Computed values

We ran transition-state theory on rev-vdW-DF2//r²SCAN+rVV10 on the etch step (*O)2SiF2 + Cl2(g) → (*O)SiClF2 + *OCl (Cl2 breaking the Si-O back bond; once the site has reacted with 1 HF) on amorphous SiO2 with a surface concentration of 1.4 free –OH sites/nm² (at the Si atom initially bonded to two F (1.58, 1.58 Å) and two O (1.59, 1.61 Å), 1.61 Å bond cleaved, 1.45 nm² surface cell) (remark: r2SCAN+rVV10 missed its lab check on barriers; a lower path may exist; one patch of a glass that a learned potential made; one site of one small amorphous model; other bonds change too; the surface is metastable, as it has a lower form) and found that its log10 of the forward rate per vacant site (s⁻¹) from the gas at a reactant partial pressure of 1 Torr and 25 °C is -35.3, its log10 of the forward rate per vacant site (s⁻¹) from the gas at a reactant partial pressure of 1 Torr and 250 °C is -19.3, its log10 of the forward rate per vacant site (s⁻¹) from the gas at a reactant partial pressure of 1 Torr and 600 °C is -10.6, its log10 of the rate constant in s⁻¹ for reaction from the adsorbed state at 25 °C is -30.8, its log10 of the rate constant in s⁻¹ for reaction from the adsorbed state at 250 °C is -12.6 and its log10 of the rate constant in s⁻¹ for reaction from the adsorbed state at 600 °C is -2.8.
When the etch step (*Ge)3GeBr + HBr(g) → (*Ge)2GeBr2 + *GeH (HBr breaking the Ge-Ge back bond) on hydrogen-terminated germanium (111) with one Ge-H bond per top-layer atom (lateral cell size: 1.25 nm²) is calculated with transition-state theory on rev-vdW-DF2//r²SCAN+rVV10 (remark: r2SCAN+rVV10 missed its lab check on barriers), the log10 of the forward rate per vacant site (s⁻¹) from the gas at a reactant partial pressure of 1 Torr and 25 °C is -23.1, the log10 of the forward rate per vacant site (s⁻¹) from the gas at a reactant partial pressure of 1 Torr and 250 °C is -11.9, the log10 of the forward rate per vacant site (s⁻¹) from the gas at a reactant partial pressure of 1 Torr and 600 °C is -5.9, the log10 of the rate constant in s⁻¹ for reaction from the adsorbed state at 25 °C is -16.9 and the log10 of the rate constant in s⁻¹ for reaction from the adsorbed state at 250 °C is -4.3.
When the reaction SnH4(g) + H* → SnH3* + H2(g) (exchange with a surface group; the molecule's Sn atom gives one of its own H atoms to the leaving group, and takes the surface's) at a surface Si atom at a step's edge on H-covered Si(001)-2×1 with unrebonded SB steps (4.73 nm² cell) is calculated with transition-state theory on HSE06-D3(BJ)//r²SCAN+rVV10 (remark: not checked against measurements), the log10 of the rate in s⁻¹ per unoccupied site for gas-phase reactant at 1 Torr crossing the barrier at 400 °C is -8.8, the log10 of the rate in s⁻¹ per unoccupied site for gas-phase reactant at 1 Torr crossing the barrier at 600 °C is -5.7, the log10 of the rate in s⁻¹ per unoccupied site for gas-phase reactant at 1 Torr crossing the barrier at 800 °C is -3.7, the log10 of the rate in s⁻¹ per unoccupied site for gas-phase reactant at 1 Torr crossing the barrier at 1000 °C is -2.3, the log10 of the rate constant in s⁻¹ from the adsorbed state at 400 °C is -1.8 and the log10 of the rate constant in s⁻¹ from the adsorbed state at 600 °C is 1.7.